Simulation summary

Calculations on an ordered monolayer of the carboxylic acid C7H5F9O2 (R-COOH → RCOO* + ½ H2, R = 1H,1H,2H,2H-perfluorohexyl) on bare Pt(111) (3 molecules per nm², 1 per cell) with BEEF-vdW on rev-vdW-DF2 geometries (remark: this kind of calculation missed its lab check; such changes were mostly too negative) yield a work-function modification Δϕ due to the coating of 0.08 eV. With BEEF-vdW on rev-vdW-DF2 geometries, we obtain for an ordered monolayer of the thiol C11H24OS (R-SH → RS* + ½ H2, R = 11-hydroxyundecyl) on unmodified aluminum (111) (4.15 molecules/nm², 2 per cell) (remark: this kind of calculation missed its lab check; such changes were mostly too negative; a thicker slab binds a little more weakly) a work-function modification Δϕ due to the coating of -0.89 eV. Calculations on an ordered monolayer of the alkyne C10H18 (R-C≡CH → RCC* + ½ H2, R = octyl) on unmodified rhodium (111) (4.6 molecules/nm², 2 per cell) with r2SCAN+rVV10 on rev-vdW-DF2 geometries (remark: this kind of calculation missed its lab check; such changes were mostly too negative) yield a work-function modification Δϕ due to the coating of -1.40 eV.